Simulation summary

BaCa₂LaNi (space group P4/mmm, no. 123) by r²SCAN+rVV10 => volume per atom 36.6 Å³ per atom
LaAuZnAs2 (space group P3m1) by HSE06 hybrid DFT => softest optical mode frequency at q = 0 (negative if unstable) 45.93 cm^-1